Simulation summary

[DFT (PBEsol)] GaAlAsSb [R3m, no. 160]: computed Eg = 0.38 eV
[HSE06@PBE] K₄AgAuBi₂ [C2/m, no. 12], (100) biaxial strain, ε = +1%: computed Eg = 1.40 eV
[SCAN] Hf₂VCN₂ [I4mm, no. 107] (remark: not the ground state): computed Eg = 0.00 eV
[GW (G₀W₀@PBE)] In₃AlN₄ [P3m1, no. 156]: computed Eg = 0.73 eV